Calculated properties

reaction Ru(PhEt)(chd)* + O* → Ru(cyclo[C(CHCH3)CHCHCHCHCH])(chd)* + OH* on Ru(0001), PhEt: ethylbenzene, chd: 1,3-cyclohexadiene by optB88-vdW//rev-vdW-DF2 (remark: the same calculation in rev-vdW-DF2 missed its lab check) => E_a relative to separately adsorbed reactants 1.46 eV
the reaction TiCpCl3* + Al(CH3)3* → Al(CH3)3Cl* + TiCpCl2* on Al-terminated Al3Ti(110) by optB88-vdW//rev-vdW-DF2 (remark: the same calculation in rev-vdW-DF2 missed its lab check; only an estimate, as no saddle converged) => E_a relative to separately adsorbed reactants 0.65 eV
CH₃C(CH₂)N* + O* → CH₃C(CH)N* + OH* on Mo(110) by r2SCAN+rVV10//rev-vdW-DF2 (remark: the same calculation in rev-vdW-DF2 missed its lab check) => E_a relative to separately adsorbed reactants 1.30 eV
reaction of adsorbed Al(CH₃CH(CH₂)CH₃) with adsorbed H to form adsorbed Al and adsorbed CH₃CH(CH₃)CH₃ on the Al/Ni-terminated NiAl(110) surface by RPBE//rev-vdW-DF2 => E_a relative to separately adsorbed reactants 1.85 eV
surface reaction Ta(NH)Br(ads) + H(ads) → Ta(NH)(ads) + HBr(ads) on N-terminated ε-TaN(101̄1) by r2SCAN+rVV10//rev-vdW-DF2 (remark: the same calculation in rev-vdW-DF2 missed its lab check; only an estimate, as no saddle converged; the top lies below the separated reactants or products) => E_a relative to separately adsorbed reactants 2.73 eV
reaction TaF₅* + AlCl₂* → TaF₄* + AlCl₂F* on the Al-terminated Al₃Ta(110) surface by r2SCAN+rVV10//rev-vdW-DF2 (remark: the same calculation in rev-vdW-DF2 missed its lab check) => E_a relative to separately adsorbed reactants 0.06 eV
reaction Co(EtCp)2* + H* → Co(EtCp)* + EtCpH* on Si-terminated CoSi2(111), EtCpH: 1-ethylcyclopentadiene by optB88-vdW//rev-vdW-DF2 (remark: the same calculation in rev-vdW-DF2 missed its lab check; the path may rise further; only an estimate, as no saddle converged) => E_a relative to separately adsorbed reactants 2.19 eV
the reaction Rh(acac)(cod)* + O* → Rh(cyclo[CH2CH2CHCHCH2CHCHCH])(acac)* + OH* on Rh(211), acac: acetylacetonate, cod: 1,5-cyclooctadiene by RPBE//rev-vdW-DF2 (remark: further bonds break past the saddle) => E_a relative to separately adsorbed reactants 1.54 eV
CH₃N(CH₃)CH₂C(CH₂)O* + O* → CH₃N(CH₃)CHC(CH₂)O* + OH* on Cu(111) by optB88-vdW//rev-vdW-DF2 (remark: the same calculation in rev-vdW-DF2 missed its lab check) => E_a relative to separately adsorbed reactants 0.74 eV
reaction SiF* + H* → HF* + Si* on Si/Ti-terminated C54-TiSi2(131) (axes a < b < c) by rev-vdW-DF2 (remark: this method missed its lab check; only an estimate, as no saddle converged) => E_a relative to separately adsorbed reactants 0.64 eV
reaction W((CH3)3CN)2(N(CH3)2)2* + H* → W((CH3)3CN)2(N(CH3)2)* + HN(CH3)2* on W(110) by r2SCAN+rVV10//rev-vdW-DF2 (remark: the same calculation in rev-vdW-DF2 missed its lab check) => E_a relative to separately adsorbed reactants 1.57 eV
the reaction H2* + Br* → HBr* + H* on Si-terminated tetragonal MoSi2(112) by optB88-vdW//rev-vdW-DF2 (remark: the same calculation in rev-vdW-DF2 missed its lab check) => E_a relative to separately adsorbed reactants 1.08 eV
the reaction Cu(iPr-amd)* + H* → Cu* + HiPr-amd* on Al-terminated θ-CuAl2(001), HiPr-amd: N,N'-diisopropylacetamidine, iPr-amd: N,N'-diisopropylacetamidinate by RPBE//rev-vdW-DF2 (remark: the saddle is only one stage's, and another may be higher; DFT didn't follow the whole path) => E_a relative to separately adsorbed reactants 1.48 eV
the reaction CH3OH* + F* → CH3O* + HF* on Ir(211) by optB88-vdW//rev-vdW-DF2 (remark: the same calculation in rev-vdW-DF2 missed its lab check; the saddle is mainly another motion than the bond's breaking) => E_a relative to separately adsorbed reactants 0.23 eV
reaction Co(acac)3* + H* → Co(acac)2* + Hacac* on Al/Co-terminated CoAl(110), Hacac: acetylacetone (enol), acac: acetylacetonate by optB88-vdW//rev-vdW-DF2 (remark: the same calculation in rev-vdW-DF2 missed its lab check; a lower minimum lies just before the saddle; DFT didn't follow the whole path) => E_a relative to separately adsorbed reactants 1.60 eV
reaction Ir(acac)3* + H* → Ir(acac)2* + Hacac* on Al/Ir-terminated IrAl(110), Hacac: acetylacetone (enol), acac: acetylacetonate by rev-vdW-DF2 (remark: this method missed its lab check; the path may rise further; only an estimate, as no saddle converged) => E_a relative to separately adsorbed reactants 1.09 eV